DFT results

| compound | symmetry | case | lab value | functional | remark | result |
|---|---|---|---|---|---|---|
| RuPS | P21/c | - | - | HSE06 hybrid DFT | - | calculated smallest direct gap 1.917 eV |
| ScRuNiSi2 (scandium ruthenium nickel silicide) | I-4m2 | - | - | SevenNet-0 (machine-learned potential) | without LO-TO splitting | top zone-centre optical mode 466 cm^-1 |
| Al7 As5 Sb2 | I-4m2 | neutral antimony vacancy (V_Sb), supercell size: 28 atoms, reference: pure elements | - | r2SCAN meta-GGA | - | E_form 3.71 eV |
| Bi1 Sb3 Se4 Te2 | Cm | - | - | r2SCAN+D3(BJ) | - | calculated energy gap 0.65 eV |
| vacancy-ordered double perovskite Rb2PdBr6(110) surface | Fm-3m | 14.6 Å thick | - | HSE06 hybrid DFT | - | calculated smallest direct gap 1.701 eV |
| Ga2GeO5 | Pnnm | C substituting for Ga (5-fold site), 1 in 8 | - | HSE06 hybrid DFT | doubtful | calculated largest spacing between adjacent energy levels near the Fermi level 3.077 eV; net spin magnetisation per cell 0.000 μB; largest single-site spin moment (m_max) 0.000 μB |
| SnTe2 (tin telluride) | P-3m1 | - | - | HSE12s | doubtful | density of states within about 0.4 eV of the Fermi energy 0.516 states/eV per atom |
| Pd4Pt2Ge3 (palladium platinum germanide) | Amm2 | - | - | DFT-LDA | - | ΔHf -0.50 eV per atom |
| Y2Zr2N3 (yttrium zirconium nitride) | C2/m | - | - | GAM | doubtful: it includes the strain energy of another functional's geometry | ΔHf -0.93 eV per atom |
| MnAuSe4 (manganese gold selenide) | P2/m | - | - | DFT (PBEsol) | - | density of states within about 0.4 eV of the Fermi energy 0.398 states/eV per atom; DOS spin polarization near EF -48.90 %; largest single-site spin moment (m_max) 2.216 μB |
| YScNi2Zn intermetallic | Imm2 | (100) surface, 10.3 Å thick | - | DFT (PBEsol) | - | surface energy σ 1.62 J/m² |
| C1 Hf2 Sb1 | R-3m | germanium atom occupying an antimony lattice site (Ge_Sb), 1-in-7 replacement | - | HSE06 hybrid DFT | - | density of states within about 0.4 eV of the Fermi energy 0.417 states/eV per atom |
| CsRbZn2P2 | P-3m1 | (11-20) surface, 6.1 Å film | - | DFT-LDA | - | VBM depth below vacuum 3.60 eV |
| chalcopyrite AgInSe2 | I-42d | - | a = 6.102, c = 11.69 Å (chalcopyrite, 298 K), density 5.81 g/cm³ (chalcopyrite, X-ray) | r2SCAN meta-GGA | - | a-axis length 6.148 Å; cell length c 11.88 Å; volumetric mass density 5.630 g/cm3; average nearest-neighbor distance 2.621 Å; shortest interatomic distance d_min 2.610 Å |
| ScRuNiZn | F-43m | - | - | HISS | - | calculated energy gap 0.00 eV |
| CrAs2 (chromium arsenide) | C2/m | (100) surface, 11.5 Å thick | - | DFT (PBEsol) | doubtful | average nearest-neighbor distance 2.450 Å; z_max − z_min of the slab's atomic positions 9.950 Å; shortest interatomic distance d_min 2.392 Å |